Within GGA-PBEsol, a niobium-for-vanadium substitution (Nb_V) in trigonal uranium vanadium oxide (UV2O6) [P-31m, #162] (25% Nb) (remark: doubtful) is found to have a density of states within about 0.4 eV of the Fermi energy of 0.662 states/eV per atom and a DOS spin polarization near EF of 86.41 %.

A phosphorus-for-germanium substitution (P_Ge) (next to 4 Ge) in trigonal GeSi2 [P-3m1, #164] (1 in 16) was studied in WC (remark: doubtful: it includes the strain energy of another functional's geometry), where its substitution energy E_sub equals 0.23 eV.

A (100) slab of tetragonal francium cadmium phosphide (FrCdP) [P4/nmm, #129] (9.0 Å film) was studied in BEEF-vdW, where its γ_surf equals 0.36 J m-2.

Within TPSS, BaGa4O7 [P63/m] (remark: doubtful: it includes the strain energy of another functional's geometry) is found to have an E_form of -2.16 eV per atom.

Within GGA-PBEsol, tetragonal Mg-Pd-Zn compound Mg2Pd3Zn [P4/mmm, #123] is found to have a density of states within about 0.2 eV of the Fermi energy of 0.262 states/eV per atom, a Hill shear modulus of 52.90 GPa, an aggregate Young's modulus Y (VRH) of 138.6 GPa, a second-order elastic constant C11 of 192.1 GPa, a second-order elastic constant C12 of 72.70 GPa and a second-order elastic constant C13 of 105.0 GPa.

Within r²SCAN, a rubidium-for-strontium substitution (Rb_Sr) (5-fold site) in orthorhombic strontium tin oxide (Sr3Sn2O7) [Cmcm, #63] (1 in 6) is found to have a unit cell dimension a of 20.62 Å, a b of 5.811 Å, a c lattice constant of 5.778 Å, an average bond length at the dopant site (5 nearest neighbors) of 2.861 Å and a relative change in mean atomic volume of 1.598 %.

Within GGA-PBEsol, Bi substituting for Si in FeSi [Pm-3m] (1 in 16) (remark: doubtful: the average over energy may be far from the value at the Fermi level itself, and can even change the other way) is found to have a density of states within about 0.4 eV of the Fermi energy of 0.653 states/eV per atom.

monoclinic Co2Cu2In2BiSb [Pm, #6] was studied in PET-OMat-S (machine-learned potential), where its atomic volume equals 17.7 Å3/atom.

Within HSE06, a (11-20) slab of rhombohedral Sr-Pt-Al compound Sr2PtAl [R3m, #160] (6.5 Å film) is found to have a density of states within about 0.2 eV of the Fermi energy of 0.645 states/eV per atom.

triclinic SnGe2SiSeS7 [P1, #1] was studied in WC (remark: doubtful: it includes the strain energy of another functional's geometry), where its E_form equals -0.38 eV per atom.

A neutral Ge vacancy (site 1 of 2) in TiGe3O8 [P2/m] (48-atom cell) was studied in r²SCAN (remark: doubtful: the moment doesn't fit the electron count, so bands are partly filled on this k-mesh), where its theoretical largest energy gap near the Fermi level equals 1.788 eV and its theoretical ε(lowest unoccupied) − ε(highest occupied) equals 0.000 eV.

Within r²SCAN, a (001) slab of orthorhombic Sc-Pt-Al compound ScPtAl [Pnma, #62] (15.0 Å film) is found to have a γ_surf of 1.72 J m-2.

Within GGA-PBEsol, neutral hydrogen in an interstitial position (H_i) in rhombohedral calcium hafnium niobium nitride (Ca4HfNb3N8) [R-3m, #166] (32-atom cell) is found to have a density of states within about 0.4 eV of the Fermi energy of 0.261 states/eV per atom.

Within rev-vdW-DF2, a tungsten-for-tantalum substitution (W_Ta) in hexagonal TaNbCAs [P63mc, #186] (1 in 8) is found to have a density of states within about 0.4 eV of the Fermi energy of 0.356 states/eV per atom.

A (110) slab of tetragonal Ir-Rh-Ni compound Ir4Rh5Ni [P4/mmm, #123] (7.6 Å film) was studied in GGA-PBEsol, where its γ_surf equals 3.08 J m-2.

monoclinic strontium aluminum gallium telluride (Sr4AlGaTe8) [Pm, #6] was studied in TM (remark: doubtful: it includes the strain energy of another functional's geometry), where its formation energy referenced to the P21/m phases of Sr2GaTe4 and Sr2AlTe4 equals 0.085 meV/atom.

Within HISS, an antimony-for-selenium substitution (Sb_Se) in monoclinic CaSeO3 [P21/c, #14] (1 in 8) is found to have a theoretical largest energy gap near the Fermi level of 3.504 eV, a theoretical ε(lowest unoccupied) − ε(highest occupied) of 2.272 eV, a total spin moment per cell of 1 μB and a maximum local spin moment of 0.165 μB.

Within HISS, a (0001) slab of trigonal Pd2TeSe6 [P-31m, #162] (9.7 Å film) is found to have a theoretical VBM–CBM gap of 0.00 eV.

A (110) slab of tetragonal Al2SiTe [I-42d, #122] (10.5 Å film) was studied in GGA-PBEsol, where its γ_surf equals 0.71 J m-2.

Within GGA-PBEsol, La2ZnAg7 [Amm2] is found to have a density of states within about 0.4 eV of the Fermi energy of 0.616 states/eV per atom.

Within r2SCAN+SOC, a nitrogen-for-sulfur substitution (N_S) in tetragonal Cu3AsS4 [I-42m, #121] (1 in 16) is found to have a density of states within about 0.4 eV of the Fermi energy of 0.331 states/eV per atom.

Within GGA-PBEsol, an antimony-for-magnesium substitution (Sb_Mg) (site 1 of 3) in rhombohedral magnesium molybdenum oxide (Mg3MoO6) [R3, #146] (1 in 21) (remark: doubtful: the cell isn't fully relaxed) is found to have a substitution energy E_sub of 4.81 eV.

Within vdW-DF3-opt2, a neutral B vacancy in Zr4BN3 [Pm-3m] (32-atom cell, from the pure elements) (remark: doubtful: it includes the strain energy of another functional's geometry) is found to have an energy of formation of 0.81 eV.

Within HSE12s, the (100) surface of AgCu4 [P4/nmm] (10.8 Å film) is found to have a theoretical VBM–CBM gap of 0.00 eV.

Within r²SCAN, Sb substituting for Bi in Pd3Bi2MnO8 [P-1] (1 in 4) is found to have a density of states within about 0.4 eV of the Fermi energy of 0.156 states/eV per atom, a DOS spin polarization near EF of 20.30 %, a total spin moment per cell of 6.028 μB and a maximum local spin moment of 2.807 μB.

A neutral lanthanum-on-yttrium antisite (La_Y) in tetragonal La-Y-Pd-Ga compound LaYPd5Ga2 [P4/mmm, #123] (36-atom cell) was studied in r²SCAN, where its density of states within about 0.4 eV of the Fermi energy equals 0.489 states/eV per atom.

Se substituting for O (site 1 of 4) in MgHfTi2O7 [C2] (1 in 21) was studied in PBEsol+DMFT, where its long-time d-shell moment in the paramagnet (maximum over sites) equals 0.048 μB and its largest instantaneous d-shell magnetic moment equals 1.254 μB.

A neutral Ni-on-Si antisite (next to 3 Co and 1 Ni) in Hf2CoNiSi2 [R3m] (24-atom cell, from the pure elements) was studied in r2SCAN+rVV10 (remark: doubtful: it includes the strain energy of another functional's geometry), where its energy of formation equals 2.39 eV.

hexagonal CaZnPH [P63mc, #186] was studied in PET-OMAD-S (machine-learned potential), where its lowest zone-center optical phonon frequency (negative if imaginary) equals 90.59 cm⁻¹.

Within r2SCAN+SOC, a neutral indium-on-gallium antisite (In_Ga) (next to 4 N) in monoclinic In3Ga3N4As2 [Cm, #8] (36-atom cell, from the pure elements) (remark: doubtful: it includes the strain energy of another functional's geometry) is found to have an energy of formation of -0.29 eV.

Within r²SCAN, monoclinic niobium molybdenum arsenide (NbMoAs3) [Cm, #8] is found to have a density of states within about 0.4 eV of the Fermi energy of 0.435 states/eV per atom and a formation energy referenced to the C2/m phases of Mo2As3 and Nb2As3 of 4.351 meV/atom.

A neutral native aluminum interstitial (Al_i) in orthorhombic lanthanum platinum aluminum silicide (La2Pt4AlSi3) [C222, #21] (30-atom cell) was studied in r²SCAN, where its max. displacement of host atoms equals 0.932 Å.